## BaAuSn (P63/mmc)
SG4 results
average volume per atom: 30.6 Å^3/atom